At the rev-vdW-DF2 level, Heusler Ru₂MnGe shows a volume of 13.3 Å³/atom.
According to r²SCAN, CeCu₂Si₂ in I4/mmm has a bulk modulus of 113 GPa. In the lab, CeCu2Si2 (I4/mmm) shows a bulk modulus of 125 GPa.